Hg1 Zr1(101) (space group P4/mmm) was studied in DFT-PBE, where its surface energy equals 1.24 J/m2.